Computed values

crystal	symmetry	system	functional	remark	result
SrAg2GeS4	I222	(001) surface plane, 11.4 Å thick layer	HISS+SOC	-	electron affinity χ 3.37 eV
Y4RuCu3	-	(110) film, about 7 Å thick	GGA-PBEsol	-	work function φ 3.44 eV
TiRh3	Pm-3m	As substituting for Ti, 1 in 8	HSE	-	substitutional energy 1.76 eV
Cu3Au-type CrPt3	-	(311) surface plane, 5.8 Å thick layer	vdW-DF-cx	-	near-Fermi-level density of states (DOS, window half-width ≈ 0.2 eV) 1.214 states/eV per atom; spin polarisation in the vicinity of the Fermi level 46.26 %; highest spin magnetic moment among all atomic sites 3.085 μ_B
YFeGe2	R-3m	neutral V_Y, simulation box of 32 atoms	LDA	not the ground state	near-Fermi-level density of states (DOS, window half-width ≈ 0.4 eV) 0.857 states/eV per atom; spin polarisation in the vicinity of the Fermi level -40.80 %; highest spin magnetic moment among all atomic sites 1.958 μ_B
Al2B4As3PSb2	Cm	-	PET-OMAD-S (machine-learned potential)	-	average volume per atom 17.7 Å3/atom
HfNb2Mo3N6	P312	Ta_Nb (site 2 of 2), 1 out of 6	optB88-vdW	-	near-Fermi-level density of states (DOS, window half-width ≈ 0.4 eV) 0.382 states/eV per atom
MnRhCoSi	F-43m	Ga_Co, 1 out of 8	GGA-PBEsol	doubtful	substitutional energy 1.70 eV